First-principles data

Task: estimate the HSE06+BSE result for Mg3ZnGe2O8 (R-3m, No. 166).
Answer: RI at 589 nm (incl. excitons) 1.859

Q: What does DFT-PBEsol give for β-NaFeO2-type magnesium tin nitride?
A: The ω_max(Γ) of the simulation cell is 652.8 cm-1.

Task: estimate the HSE03 result for TiTaMoAl intermetallic (F-43m, No. 216) (remark: doubtful: the average over energy may be far from the value at the Fermi level itself, and can even change the other way).
Answer: electronic DOS in a window of about ±0.2 eV centered on the Fermi energy 0.183 states/eV per atom

Task: estimate the DFT (LDA) result for IrRhPt10 intermetallic (C2/m, No. 12).
Answer: average volume per atom 14.6 Å^3/atom

Task: estimate the SCAN+rVV10 result for the scandium gallium aluminum nitride ScGaAlN3 (Imm2, No. 44) (uniaxially strained by +1.5% along [010]).
Answer: average volume per atom 9.8 Å^3/atom

Task: estimate the DFT-PBEsol result for Pt7Au (Fm-3m).
Answer: polycrystalline longitudinal sound velocity 4.110 km s⁻¹, transverse sound velocity vt of the polycrystalline aggregate 1.749 km s⁻¹ and θD from the mean sound velocity 237.3 K

Task: estimate the DFT-PBEsol result for Hf3NbCN3 (P3m1, No. 156).
Answer: minimum optical phonon frequency ω_min at the Γ point (imaginary modes negative) 89.26 cm-1, phonon-induced electrical resistivity parallel to the basal plane at 300 K 56.57 micro-ohm cm, c-axis electron-phonon resistivity at 300 K 23.85 micro-ohm cm, electron-phonon mass enhancement parameter λ 0.352 and conduction-electron mean free path at 300 K 6.669 nm

Q: What does DD-PBE0 give for Sr2CaO2ClBr (I4mm, No. 107)?
A: The theoretical energy band gap is 5.81 eV.

Task: estimate the DFT-PBEsol result for the hafnium rhenium tin sulfide HfReSn2S8 (C2/m, No. 12).
Answer: bulk elastic modulus 35 GPa

Task: estimate the DFT-PBEsol result for the aluminum tantalum niobium oxide Al2TaNbO8 (Immm, No. 71).
Answer: hole conductivity effective mass (directional harmonic mean) 1.653 m0, G_VRH 121.2 GPa, Young's modulus (Voigt–Reuss–Hill average) 308.0 GPa, ω_max(Γ) of the simulation cell 833.3 cm-1, VRH Poisson's ratio 0.270 and polycrystalline longitudinal sound velocity 7.939 km s⁻¹

Q: What does PET-OMAD-S (machine-learned potential) give for the sodium magnesium indium selenide NaMg2InSe4 (I-42m, No. 121)?
A: The bulk elastic modulus is 38 GPa.

Q: What does PET-OMat-S (machine-learned potential) give for MnCo2In intermetallic (Fm-3m, No. 225)?
A: The minimum optical phonon frequency ω_min at the Γ point (imaginary modes negative) is 192.2 cm-1.

Q: What does r²SCAN+D3(BJ) give for YTeBr (Pmmn, No. 59) (biaxially strained by -1% in the (001) plane) (remark: without LO-TO splitting)?
A: The highest Γ-point phonon frequency is 202 cm-1.

Task: estimate the DFT-r2SCAN result for Hf3W2 intermetallic (R-3m, No. 166).
Answer: average volume per atom 19.4 Å^3/atom

Q: What does r²SCAN+SOC give for Zr5Te (C2/m)?
A: The electronic DOS in a window of about ±0.2 eV centered on the Fermi energy is 0.972 states/eV per atom.

Q: What does DFT-r2SCAN give for the magnesium indium tin arsenide MgIn2SnAs4 (I-42m, No. 121) (P = 1 GPa)?
A: The theoretical energy band gap is 0.69 eV.

Q: What does DFT-HSE06 give for the vanadium cobalt germanide VCoGe (P6_3/mmc, No. 194)?
A: The minimum optical phonon frequency ω_min at the Γ point (imaginary modes negative) is 70.62 cm-1.

Q: What does MACE-MPA-0 (machine-learned potential) give for Sb4BNAs4 (I-4, No. 82)?
A: The minimum optical phonon frequency ω_min at the Γ point (imaginary modes negative) is 47.25 cm-1.

Q: What does MACE-MPA-0 (machine-learned potential) give for ordered Cd0.75Zn0.25Se (R3m, No. 160)?
A: The average volume per atom is 28.5 Å^3/atom.

Q: What does DFT-r2SCAN give for CaZnOS (P3m1)?
A: The average volume per atom is 17.2 Å^3/atom.

Q: What does PET-OMat-S+D3(BJ) (machine-learned potential) give for Al8P3As4Sb (Pm, No. 6)?
A: The bulk elastic modulus is 75 GPa.

Q: What does AM05 give for MgCd3S3Se (P3m1) (+1.2% biaxial strain in the (0001) plane)?
A: The average volume per atom is 25.7 Å^3/atom.

Q: What does PET-OMAD-S (machine-learned potential) give for the yttrium thallium sulfide YTlS2 (C2/m, No. 12)?
A: The θD from the mean sound velocity is 244.5 K.

Task: estimate the PET-MAD-S 1.6 (machine-learned potential) result for Sn2GeSe3 (Cm, No. 8).
Answer: average volume per atom 26.7 Å^3/atom